{"compound": "HfO2", "space_group": "Pca21, no. 29", "system": "tantalum–hydrogen complex (Ta_Hf–H_i), charge -3, spin 1/2, about C1 symmetry, nucleus: O with 3 Hf at 2.03 to 2.13 Å, 3.26 Å from the atom with the most spin", "method": "DFT-HSE06", "remark": "the electron may be partly the host's own", "principal ¹⁷O hyperfine value (smallest in size) [MHz]": -8.30, "principal ¹⁷O hyperfine value (middle in size) [MHz]": -8.35, "principal ¹⁷O hyperfine value (largest in size) [MHz]": -14.5, "core-polarization part of the isotropic ¹⁷O hyperfine coupling [MHz]": 1.33}
{"compound": "ordered Hf0.5Zr0.5O2", "space_group": "Pc, no. 7", "system": "tungsten–hydrogen complex (W_Hf–H_i), polar orthorhombic phase, Hf and Zr in alternate (001) planes, charge +1, spin 1, about C1 symmetry, nucleus: O with 1 W at 2.07 Å, 2 Zr at 2.14 to 2.26 Å and 1 Hf at 2.24 Å, 2.07 Å from the atom with the most spin", "method": "DFT-HSE06", "principal ¹⁷O hyperfine value (smallest in size) [MHz]": -0.34, "principal ¹⁷O hyperfine value (middle in size) [MHz]": -4.87, "principal ¹⁷O hyperfine value (largest in size) [MHz]": 5.89, "core-polarization part of the isotropic ¹⁷O hyperfine coupling [MHz]": 1.93}
{"compound": "β-Ga2O3", "space_group": "C2/m", "system": "Be on Ga's site next to C on O's site, charge 0, spin 1/2, on the Ga site with 4 O at a mean 1.84 Å and the O site with 3 Ga at a mean 1.87 Å, about C1 symmetry, nucleus: O with 1 Be at 1.67 Å and 3 Ga at 2.00 to 2.09 Å, 2.8 Å from the atom with the most spin", "method": "DFT-HSE06", "remark": "this charge is never the stable one", "principal ¹⁷O hyperfine value (smallest in size) [MHz]": -8.90, "principal ¹⁷O hyperfine value (middle in size) [MHz]": -8.96, "principal ¹⁷O hyperfine value (largest in size) [MHz]": -22.0, "core-polarization part of the isotropic ¹⁷O hyperfine coupling [MHz]": 3.21}
{"compound": "α-Al2O3", "space_group": "R-3c", "system": "Mg on Al's site next to interstitial Cu, charge -1, spin 1/2, about C3 symmetry, nucleus: O with 4 Al at 1.81 to 2.00 Å, 4.38 Å from the atom with the most spin, mean of 3 alike", "method": "DFT-HSE06", "remark": "this charge is never the stable one", "principal ¹⁷O hyperfine value (smallest in size) [MHz]": -10.7, "principal ¹⁷O hyperfine value (middle in size) [MHz]": -10.8, "principal ¹⁷O hyperfine value (largest in size) [MHz]": -12.7, "core-polarization part of the isotropic ¹⁷O hyperfine coupling [MHz]": 0.20}
{"compound": "monoclinic ZrO2", "space_group": "P21/c, no. 14", "system": "titanium–yttrium complex (Ti_Zr–Y_Zr), charge 0, spin 1/2, about C1 symmetry, nucleus: O with 3 Zr at 2.06 to 2.15 Å, 2.7 Å from the atom with the most spin", "method": "DFT-HSE06", "remark": "a lower, rearranged state exists", "principal ¹⁷O hyperfine value (smallest in size) [MHz]": 0.03, "principal ¹⁷O hyperfine value (middle in size) [MHz]": -0.15, "principal ¹⁷O hyperfine value (largest in size) [MHz]": -15.1, "core-polarization part of the isotropic ¹⁷O hyperfine coupling [MHz]": 4.01}
{"compound": "B4 ZnO", "system": "silver–vacancy complex (Ag_Zn–v_O), charge +2, spin 1/2, about Cs symmetry, nucleus: O with 3 Zn at 1.98 to 2.01 Å and 1 Ag at 2.13 Å, 2.13 Å from the atom with the most spin", "method": "DFT-HSE06", "principal ¹⁷O hyperfine value (smallest in size) [MHz]": -14.5, "principal ¹⁷O hyperfine value (middle in size) [MHz]": -14.8, "principal ¹⁷O hyperfine value (largest in size) [MHz]": -143, "core-polarization part of the isotropic ¹⁷O hyperfine coupling [MHz]": 37.0}
{"compound": "rock-salt MgO", "system": "boron–vacancy complex (B_Mg–v_O), charge 0, spin 1/2, about Cs symmetry, nucleus: O with 5 Mg at 1.98 to 2.06 Å, 2.75 Å from the atom with the most spin", "method": "DFT-HSE06", "principal ¹⁷O hyperfine value (smallest in size) [MHz]": -13.3, "principal ¹⁷O hyperfine value (middle in size) [MHz]": -13.3, "principal ¹⁷O hyperfine value (largest in size) [MHz]": -20.4, "core-polarization part of the isotropic ¹⁷O hyperfine coupling [MHz]": 1.52}